Calculated properties

[r²SCAN] BaNb2O3(PO4)2 (space group R-3c), (0001) surface, ending in half a plane of Ba over O: surface energy σ = 0.6 J/m²
[r²SCAN] tetragonal Zr5Te4(100) surface (space group I4/m), Te-terminated, with Zr beneath: surface energy σ = 0.7 J/m²
[r²SCAN] monoclinic Ba2LaBiO6(001) surface (space group C2/m), terminated by half a plane of La, with O beneath: surface energy σ = 1.2 J/m²
[r²SCAN] orthorhombic Ru2Zn3Sn2(101) surface (space group Pnma), Zn-terminated, with Ru beneath: surface energy σ = 1.5 J/m²